Calculations on gaseous Zr(NEt2) (name: (diethylamido)zirconium) with ωB97M-V//ωB97X-D3(BJ) (remark: a ground state's spin is unsure) yield a Zr(5s) character of the hole left by vertical ionisation of 86 %, a Zr(4d) character of the hole left by vertical ionisation of 9 % and a hole-orbital RMS radius (vertical ionisation) of 2.1 angstrom.
With ωB97M-V//ωB97X-D3(BJ), we obtain for gaseous ZrO (name: zirconium monoxide) (remark: a ground state's spin is unsure; spin-contaminated; not a one-electron transition, so may not be a spectrum's first strong band) a Zr(5s) character of the hole left by vertical ionisation of 73 %, a Zr(4d) character of the hole left by vertical ionisation of 21 %, an ionized-orbital character not attributable to occupied free-atom shells (vertical ionization) of 5 % and a hole-orbital RMS radius (vertical ionisation) of 1.9 angstrom.